Calculated properties

compound, space group, case, theory, remark, result
Ba2IrPtIn4, "Amm2, #38", [010] axis strained uniaxially by +1%, DFT (r2SCAN), doubtful, density of electronic states g(E) within roughly 0.2 eV on either side of the Fermi level 0.383 states/eV per atom
Co2Ga2Se5, "P-3m1, #164", -, HSEsol, -, computed bandgap 0.00 eV